We ran r²SCAN+rVV10 on a surface Ti atom (bonded to 5 O and Cl; 2.7 Å below the adsorbate-free surface's top heavy atom) beside reacted F2 (split into 2 × F (on Ti)) on chlorinated rutile TiO2(110), with 2.6 terminal Cl and 2.6 bridging Cl per nm² (coverage 0.87 per nm²) (remark: other products may be lower) and found that its shortest bond length Ti-O is 1.80 Å, its longest bond length Ti-O is 1.96 Å and its bond length Ti-Cl is 2.76 Å.